Simulation summary

the study of a defect (r2SCAN+rVV10, against HSE06's band edges) predicts that Cd on the In site in wurtzite indium monoantimonide in #186 has a formation energy of the defect with the Fermi level at mid-gap, under growth conditions that favour it of 0.26 eV.
the study of a defect (r2SCAN+rVV10, against HSE06's band edges) gives interstitial Ag in Ga2Se5 in C2/m a formation energy of the defect with the Fermi level at mid-gap, under growth conditions that favour it of 0.69 eV and an interstitial E_f at E_F = E_g/2 (elemental chemical potential) of 0.36 eV.